Computed values

Calculations on a Ga atom (bonded to 4 O; 2.31 Å from the defect) at interstitial H (charge +1; as a hydroxyl; nearest metals Ga at 2.3 Å, Zn at 2.3 Å, Ga at 2.4 Å, Ga at 2.5 Å and In at 2.8 Å) in amorphous In-Ga-Zn oxide (In:Ga:Zn = 1:4:1) with r²SCAN (remark: such values missed their lab check; a learned potential made the glass) yield a gallium-71 quadrupolar coupling C_Q of -14.5 MHz and a quadrupolar asymmetry of 0.64. Calculations on SiH2I adsorbed on Si-terminated MnP-type RhSi(011) (axes b < a < c) precovered with 8.8 Cl per nm² (1.58 nm² cell) with r2SCAN+rVV10//rev-vdW-DF2 (remark: the same calculation in rev-vdW-DF2 missed its lab check on clean surfaces) yield a formation energy w.r.t. SiH$_{4}$(g) + HI(g) + H$_{2}$(g) of -2.10 eV and an adsorption energy penalty vs. the clean surface (positive = weaker binding) of 0.38 eV. With HSE06, we obtain for interstitial H near the Si(001)/Si$_{2}$N$_{2}$O interface (0.5 Å into Si from interface 1, 1 Si bonds at q = +1, 1 Si bonds at q = -1) (remark: one site in one model; shallow levels aren't counted; includes a wider rearrangement of the stack) an energetically favored charge state with E$_{F}$ at the VBM of silicon of 1 e and an equilibrium charge state at E$_{F}$ = E$_{C}$ in Si of -1 e. With HSE06 on r2SCAN geometries, we obtain for a Ga atom (with a share of the trapped electrons; neighbours O at 1.88, 1.91 and 1.93 Å; nearest metal In at 2.96 Å; 1.59 Å from the defect) at an O vacancy (charge 0; the missing O was bonded to 3 In and 1 Ga; nearest metals Ga at 1.6 Å, In at 2.0 Å, In at 2.6 Å, In at 2.6 Å and In at 3.6 Å) in amorphous multicomponent oxide with In, Ga and Zn cations in a mole ratio of 3:2:1 (remark: such values missed their lab check; a learned potential made the glass; the sign means little, as η is near 1) a gallium-71 quadrupolar coupling C_Q of 16.6 MHz and a quadrupolar asymmetry of 0.98.